[r2SCAN-D4//ωB97X-D3(BJ)] the gas-phase ion-pair formation e⁻ + OsCp2 → OsCp⁺ + Cp⁻ + e⁻ (remark: not checked against measurements): thermochemical onset at 0 K = 11.05 eV